Calculations on Mg3Pt3Al (Cmmm, no. 65) with r2SCAN meta-GGA yield a reflectivity (450 nm) of 52 %, a reflectivity (550 nm) of 58 %, a reflectivity (633 nm) of 68 % and a reflectivity (650 nm) of 69 %.